First-principles data

CaFI/ZrSeS bilayer
functional: HSE06 with r2SCAN's spin-orbit shift
calculated band gap of ZrSeS: 1.38 eV
calculated band gap of CaFI: 5.25 eV